First-principles data

| Crystal | Theory | Remark | Surface reaction energy ΔE, each adsorbate in its own cell [eV] |
|---|---|---|---|
| HCN(ads) → CH(ads) + N(ads) on the Ru(10-15) surface | rev-vdW-DF2 | not checked against measurements | -0.43 |
| Mo(cyclo-CCHCHCHCHCH)* → Mo* + cyclo-CCHCHCHCHCH* on Mo(111) | r²SCAN+rVV10//rev-vdW-DF2 | this method puts whole depositions too far uphill | 0.70 |